First-principles data

| compound | space group | method | remark | ΔHf [eV/atom] |
|---|---|---|---|---|
| Mo₃NbSe₈ | P6̄m2 | r²SCAN+D3(BJ) | - | -0.80 |
| Cu₂CoGeTe₄ | I4̄2m | HSE06 | not the ground state; doubtful: it includes the strain energy of another functional's geometry | -0.27 |